Calculated properties

With r²SCAN, we obtain for Ba3P2O8 (R-3m) (remark: doubtful: two programs disagree under PBEsol) a hole mass (harmonic mean over directions) of 2.122 m_e.
Calculations on NaMgBiI6 (P312) with HSE (remark: doubtful) yield an electron effective mass of 0.87 m_e.
Calculations on Ni2PdSn2 (P3m1) (ε_biax = +1.5% in the (0001) plane) with MVS yield a density of states within about 0.2 eV of the Fermi level of 0.446 states/eV per atom.
With r²SCAN, we obtain for bismuth cobaltate (R3m) a volume of 12 Å³/atom.